Computed values

| Crystal | System | Method | Remark | Lowest segregation energy E_seg,min with respect to the most stable solute site in bulk Ru (negative if bound) [eV] |
|---|---|---|---|---|
| Co at the (10-11)[1-210] symmetric tilt grain boundary in hcp Ru | solute coverage 1.52 atoms/nm² | PBEsol | the same calculation in r2SCAN missed its lab check | -0.44 |